First-principles data

formula & space group & system & functional & remark & result & measured \\
\hline
double perovskite Sr$_{2}$AlTaO$_{6}$ & - & - & RPA on RPBE's orbitals, for PBEsol's lowest face & - & γ$_{RPA}$ 1.48 J/m2 & - \\
Pt2FeGa & P21 & - & r²SCAN & - & magnetic moment per atom 0.00 Bohr magnetons per atom & - \\
EuGa$_{14}$SiAs$_{16}$ & I$\bar{4}$2m & - & r²SCAN & the magnetic order is undecided & magnetic moment per atom 0.22 Bohr magnetons per atom & - \\
CaZn$_{3}$Al$_{2}$ & P6/mmm & - & r²SCAN & - & D$_{calc}$ 4.51 g/cm3; energy above the lowest-energy combination of other phases 92 meV atom⁻¹; cohesive energy per atom 2.49 eV per atom; DOS at the Fermi level 0.29 per eV per atom & - \\
RbYO$_{2}$ (0001) surface & R$\bar{3}$m & - & r²SCAN+rVV10 & - & surface energy σ 0.77 J/m2 & - \\
GdCu$_{18}$In$_{9}$Ga$_{8}$O$_{36}$ & P3m1 & - & r²SCAN & - & formation energy -1.43 eV per atom & - \\
Cs$_{3}$KLi$_{2}$(PO$_{4}$)$_{2}$ & P$\bar{4}$ & - & r²SCAN & - & D$_{calc}$ 4.18 g/cm3; energy above the lowest-energy combination of other phases 35 meV atom⁻¹; cohesive energy per atom 4.64 eV per atom & - \\
In$_{3}$Ga$_{3}$As$_{2}$Se$_{6}$ & P2 & - & r²SCAN+rVV10 & - & compression modulus 39 GPa & - \\
LiCdZnInS$_{4}$ & P2/m & - & HSE06+D3 & - & average volume per atom 21.7 Å³ per atom & - \\
Cs2Sn2S3 & C2/c & - & r²SCAN+rVV10 & - & D$_{calc}$ 3.83 g/cm3; cohesive energy per atom 3.48 eV per atom & - \\
Fr$_{3}$SbTe$_{3}$ & P2$_{1}$3 & - & HSE06 & - & computed direct gap E$_{g}$^dir 2.44 eV & - \\
Mn$_{3}$CoAs$_{4}$ (10$\bar{1}$2) surface & P$\bar{3}$m1 & slab: large & RPBE & - & RPBE adsorption energy of H -0.07 eV; RPBE adsorption energy of S -0.80 eV; RPBE adsorption energy difference E$_{ads}$(H) − E$_{ads}$(S) 0.73 eV & - \\
AsI$_{3}$ & R$\bar{3}$ & - & r²SCAN+rVV10 & - & formation energy -0.20 eV per atom & formation enthalpy = -13.6 kcal/mol (298 K) \\
W5Ge & P4/nmm & - & r²SCAN & - & computed VBM–CBM gap 0.00 eV & - \\
SrNpO$_{4}$ & Cmmm & - & r²SCAN & - & average volume per atom 16.1 Å³ per atom & - \\
In$_{3}$Al$_{3}$SiS$_{8}$ & C2 & - & HSE06 & - & computed direct gap E$_{g}$^dir 2.06 eV & - \\
Sc5Zr2Ta3Os10 & R3m & - & r²SCAN & - & compression modulus 229 GPa & - \\
CsKNa$_{2}$Li$_{12}$Si$_{4}$O$_{16}$ & I4/m & - & r²SCAN & - & average volume per atom 10.7 Å³ per atom & - \\
Ta$_{2}$W$_{4}$PdAu & Pmma & - & r²SCAN & - & magnetic moment per atom 0.00 Bohr magnetons per atom & - \\
PbMn$_{2}$O$_{6}$ & P$\bar{3}$1m & start: r²SCAN & G₀W₀@r²SCAN & - & fundamental gap from single-shot GW on top of r²SCAN 1.65 eV; minimum spin-conserving direct band gap (r2SCAN+G0W0) 1.89 eV; CBM exchange splitting ΔE$_{ex}$ (G₀W₀/r²SCAN) 0.00 eV; valence band edge spin splitting (G0W0 on r2SCAN) 0.00 eV & - \\
Ti4Ge4Sb3Te & P4/nmm & - & r²SCAN+rVV10 & - & average volume per atom 19.1 Å³ per atom & - \\
HfTiO$_{4}$ & I4$_{1}$md & - & r²SCAN & - & magnetic moment per atom 0.00 Bohr magnetons per atom & - \\
NaAgGeF$_{6}$ & P321 & - & HSE06 & - & computed VBM–CBM gap 4.74 eV & - \\
CuNbO$_{3}$ & R3c & - & r²SCAN & no self-trapped carrier was found & self-trapping energy E$_{ST}$ for electrons 0.00 eV & - \\
In22MnS48Sc8Tc & R3, No. 146 & - & r²SCAN & the magnetic order is undecided & magnetic moment per atom 0.03 Bohr magnetons per atom & - \\
Al$_{2}$V$_{4}$O$_{13}$ & C2/m & - & r²SCAN & - & compression modulus 104 GPa & - \\
TaNi$_{4}$PdTe$_{2}$ & I4/mmm & - & r²SCAN & - & magnetic moment per atom 0.00 Bohr magnetons per atom & - \\
ScZr$_{3}$Si$_{4}$Te$_{4}$ & P4mm & - & PBEsol & - & formation energy -0.87 eV per atom & - \\
Mn$_{5}$RuN$_{2}$ & Cmmm & - & r²SCAN & - & computed VBM–CBM gap 0.00 eV & - \\
IrOsSbTeS$_{2}$ & Pca2$_{1}$ & - & r²SCAN+rVV10 & - & rigidity modulus 107 GPa; Young's modulus (Y) 264 GPa & - \\
Hf$_{6}$TiN$_{8}$ (2 1 2) surface & P$\bar{1}$ & - & r²SCAN & on (212), next to Hf and N & r2SCAN E$_{act}$ for H$_{2}$_ads dissociation 0.48 eV; r2SCAN activation energy for H$_{2}$ dissociation from the gas phase 0.33 eV; final-state energy for H$_{2}$ dissociation onto adjacent sites (r2SCAN) -0.26 eV; energy of the H$_{2}$ dissociation transition state with the r2SCAN functional 0.33 eV & - \\
HgSn$_{7}$S$_{8}$ (0 1 0) surface & Pmc2$_{1}$ & - & r²SCAN+rVV10 & - & surface energy σ 0.31 J/m2 & - \\